Computed values

According to r2SCAN+rVV10 shifted to the HSE06 gap, Rb2Te5 (space group C2/m) has a direct-transition absorption coefficient α(589 nm) of 29 per μm.

According to r2SCAN shifted to the HSE06 gap, PtPdAgO4 (space group Imma) has a direct-transition absorption coefficient α(589 nm) of 9.2 per μm.

According to r2SCAN+U+rVV10 shifted to the HSE06 gap, FeICl5 (space group C2/c) has a direct-transition absorption coefficient α(589 nm) of 21 per μm.

According to r2SCAN shifted to the HSE06 gap, CrTiVS4 (space group Cm) has a direct-transition absorption coefficient α(589 nm) of 38 per μm.

According to r2SCAN+U shifted to the HSE06 gap, NiP3O9 (space group P-1) has a direct-transition absorption coefficient α(589 nm) of 5.8 per μm.

According to r2SCAN shifted to the HSE06 gap, K3SrP2O8 (space group C2/m) has a direct-transition absorption coefficient α(589 nm) of 34 per μm and an ideal solar cell efficiency η (thickness L = 0.5 μm, direct absorption) of 20.3 %.

At the r2SCAN+rVV10 shifted to the HSE06 gap level, thorium tritelluride (space group P2_1/m) shows a direct-transition absorption coefficient α(589 nm) of 9.8 per μm.

At the r2SCAN shifted to the HSE06 gap level, Bi3B7O12 (space group P-1) shows a direct-transition absorption coefficient α(589 nm) of 9.1 per μm.

At the r2SCAN+U shifted to the HSE06 gap level, Mn2Ag5F12 (space group C2/m) shows a direct-transition absorption coefficient α(589 nm) of 10 per μm.

At the r2SCAN+rVV10 shifted to the HSE06 gap level, Ba3GeSe4 (space group Pm) shows a direct-transition absorption coefficient α(589 nm) of 15 per μm.

According to r2SCAN shifted to the HSE06 gap, LiCu2F4 (space group P21/m) has a direct-transition absorption coefficient α(589 nm) of 7.4 per μm and an ideal solar cell efficiency η (thickness L = 0.5 μm, direct absorption) of 15.5 %.

At the r2SCAN shifted to the HSE06 gap level, CuCaN (space group Cmcm) shows a direct-transition absorption coefficient α(589 nm) of 13 per μm.